Calculated properties

InGaWO6 (P-31c) (-1% uniaxial strain along [0001]) was studied in PET-MAD-S 1.6 (machine-learned potential), where its strain energy equals 0.521 meV atom⁻¹ and its uniaxial stress (tension positive) equals -1.492 GPa.
Within PET-OMAD-S+D3(BJ) (machine-learned potential), KBe2F5 (No. 5) (-0.5% uniaxial deformation along [001]) is found to have a volume per atom of 13 Å³/atom.
Within MS1, PdO2F2 (No. 2) (P = 0.5 GPa) is found to have a computed energy band gap of 1.5 eV.
Within DFT (PBEsol), Fe6InSi (R-3m) is found to have an E_form of -0.1 eV per atom.
Within DFT (PBEsol), CaMn2C2 (No. 70) (ferromagnetic) is found to have a length of lattice vector a of 6.041 Å, a length of lattice vector b of 8.360 Å, a lattice constant c of 8.956 Å, a density of 5.110 g/cm³ and an average nearest-neighbor distance of 2.042 Å.
CuGa2Te4 (Ama2) was studied in r2SCAN meta-GGA, where its E_form equals -0.3 eV per atom.
Pt2Si3 (No. 194) was studied in DFT (PBEsol), where its D(E) averaged from about 0.2 eV below to about 0.2 eV above EF equals 0.290 states/eV per atom.
Li2FeO4 (No. 63) was studied in DFT (PBEsol) (remark: not the ground state), where its net magnetization equals 0.3 μB/atom.
Within GW (G₀W₀@PBE), ZnHF (Pmn21) is found to have a computed energy band gap of 3.6 eV.
Within MACE-MPA-0 (machine-learned potential), Rb2MgH4 (No. 139) (using the Cs2MgH4 cell parameters) is found to have a C44 of 10.61 GPa, a polycrystalline Poisson's ratio ν (Hill average) of 0.176, a longitudinal sound velocity vl (polycrystalline) of 3.569 km s⁻¹, a speed of sound (shear waves, polycrystal) of 2.237 km s⁻¹ and a Debye temperature from elastic wave velocities of 272.8 K.
MgZn6S7 (R3m) was studied in DFT (PBEsol), where its direction-averaged hole mass mh (harmonic mean) equals 0.493 mₑ.
WZ InAs (biaxially strained by +0.8% in the (10-10) plane) was studied in GFN1-xTB (tight binding), where its strain energy equals 0.810 meV atom⁻¹ and its ⟨σ∥⟩ (tension positive) equals 0.594 GPa.
Ca2Pb3O8 (C2/m) was studied in WC (remark: doubtful: it includes the strain energy of another functional's geometry), where its E_form equals -1.7 eV per atom.
Within DFT (PBEsol), MgIn2GaSn2 (No. 72) is found to have a volume per atom of 25 Å³/atom.
Within DFT (PBEsol), Hf2CrIr2CuGa2 (P-4m2) is found to have a computed energy band gap of 0.0 eV.
GeClBr (No. 12) was studied in HSE06 hybrid DFT, where its computed energy band gap equals 3.3 eV.
Rh4AgCu (Amm2) (on the lattice of Co4AgCu) was studied in BLYP, where its computed energy band gap equals 0.0 eV.
Mg2La3AlO8 (No. 38) was studied in LAK (remark: doubtful), where its direction-averaged hole mass mh (harmonic mean) equals 2.129 mₑ.
Within DFT-LDA, CuGaSi2O6 (No. 146) is found to have an electron effective mass m* of 0.38 mₑ.
Within EAM (force field), CoCu4Al7 (Cmm2) is found to have a wavenumber of the lowest-lying optical phonon at the Brillouin zone centre (negative if imaginary) of -32.80 cm-1.
Within HSE06+D3(BJ), CuOCl (No. 33) is found to have a computed minimum direct band gap of 0.375 eV.
C6H5BrN2 (No. 2) (P = 4 GPa) was studied in PET-OMAD-S+D3(BJ) (machine-learned potential), where its volume per atom equals 9 Å³/atom.
Co4Ni (No. 71) (biaxially strained by +0.8% in the (100) plane) was studied in PBEsol+DMFT, where its largest local d moment surviving at long times in the paramagnet equals 0.941 Bohr magnetons, its largest instantaneous d-shell magnetic moment equals 1.663 Bohr magnetons and its quasiparticle mass renormalisation equals 2.443.
Within PET-OMAD-S (machine-learned potential), TaTi3Si4C8 (No. 160) (P = 2 GPa) is found to have a volume per atom of 12 Å³/atom.
Within PET-OMat-S (machine-learned potential), Na2FeSnS4 (No. 42) is found to have a shear modulus (VRH average) of 8.46 GPa, an E_VRH of 23.58 GPa, a highest phonon frequency at q = 0 for the cell used in the calculation of 303.4 cm-1, a polycrystalline Poisson's ratio ν (Hill average) of 0.393, a longitudinal sound velocity vl (polycrystalline) of 4.100 km s⁻¹ and a speed of sound (shear waves, polycrystal) of 1.721 km s⁻¹.
Ag2MnF6 (C2/m) was studied in DFT (PBEsol), where its maximum local spin moment equals 2.554 Bohr magnetons.
Within r2SCAN meta-GGA, Os2BC (No. 187) (remark: doubtful: the average over energy may be far from the value at the Fermi level itself, and can even change the other way) is found to have a D(E) averaged from about 0.4 eV below to about 0.4 eV above EF of 0.336 states/eV per atom.
AgScSiSe4 (No. 82) was studied in DFT (PBEsol), where its bulk elastic modulus equals 33 GPa.
Rb2PbTe2 (No. 72) (biaxially strained by -0.75% in the (001) plane) was studied in DFT (PBEsol) (remark: doubtful), where its electron effective mass m* equals 0.86 mₑ.
Y2CoCu (No. 123) was studied in SevenNet-l3i5 (machine-learned potential) (remark: not the ground state), where its volume per atom equals 20 Å³/atom.
Within r2SCAN meta-GGA, Mg2PN3 (No. 36) (+1.2% uniaxial deformation along [010]) is found to have a strain energy of 1.020 meV atom⁻¹ and a uniaxial stress (tension positive) of 2.683 GPa.
HfTaNb2W4 (No. 12) was studied in r2SCAN meta-GGA, where its computed energy band gap equals 0.0 eV.